DFT results

Task: estimate the DD-PBE0 on HSE06 geometries result for Hf on Al's site next to a vacancy of N in wurtzite AlN [P63mc] (charge 0, spin 1, about Cs symmetry, nucleus: Al with 4 N at 1.87 to 1.90 Å, 5.31 Å from the atom with the most spin, mean of 2 alike).
Answer: quadrupole coupling eQVzz/h of ²⁷Al 1.92 MHz and net spin on the atom (in its Voronoi cell) 0.009 electrons